Simulation summary

Within HSEsol, a neutral Rh-on-Y antisite defect (RhY) (9-fold site) in PdRh2Y5 [Fmmm, orthorhombic] (periodic cell with 32 atoms) is found to have a N(E) within ~0.4 eV of E_F of 0.642 states/eV per atom.

Sc2Co3Al [R-3m] was studied in v2-sregTM, where its N(E) within ~0.4 eV of E_F equals 1.198 states/eV per atom.

Within HSE06, GeSi3C [R-3m, rhombohedral] is found to have a N(E) within ~0.4 eV of E_F of 0.030 states/eV per atom.

Within mBEEF, Ga2Zn2Au2Ca [R-3m, rhombohedral] is found to have a N(E) within ~0.4 eV of E_F of 0.340 states/eV per atom.

Mo substituting for Pt in L12 PtNi3 [Pm-3m] (1 in 8) was studied in PBEsol, where its N(E) within ~0.4 eV of E_F equals 1.582 states/eV per atom, its spin polarization near E_F equals -31.15 %, its net μ_spin per cell equals 11.33 μ_B and its maximum site-projected spin moment equals 0.503 μ_B.

Within HSE06, a neutral Ta-on-Ti antisite (next to 4 Ge and 6 Si) in Ti3TaGe2Si6 [C222] (48-atom cell) is found to have a N(E) within ~0.4 eV of E_F of 0.209 states/eV per atom.

Within r2SCAN+rVV10, a neutral Mg-on-Au antisite defect (MgAu) (next to 6 Au, 1 Ga and 7 Mg) in GaAu6Mg5 [C2/m, monoclinic] (periodic cell with 24 atoms) (remark: doubtful) is found to have a N(E) within ~0.4 eV of E_F of 0.304 states/eV per atom.

Within PBEsol, Ga incorporated on the Zn sublattice (GaZn) in ZnIr4La2Ge3 [P-4m2, tetragonal] (1 out of 4) is found to have a N(E) within ~0.4 eV of E_F of 0.548 states/eV per atom.

Within HSE06, a neutral missing S atom (VS) (site 1 of 6) in WNbS3Se [P3m1, trigonal] (periodic cell with 48 atoms) is found to have a N(E) within ~0.4 eV of E_F of 0.337 states/eV per atom.

Au incorporated on the Zn sublattice (AuZn) (site 3 of 3) in Zn4PdCa2Si3 [P-4m2, tetragonal] (1 out of 12) was studied in WC, where its N(E) within ~0.4 eV of E_F equals 0.320 states/eV per atom.

In4Pd3Pt [R-3m, rhombohedral] was studied in LDA, where its N(E) within ~0.4 eV of E_F equals 0.378 states/eV per atom.

Within HSE06, Sc3C [R-3m] is found to have a N(E) within ~0.4 eV of E_F of 0.809 states/eV per atom.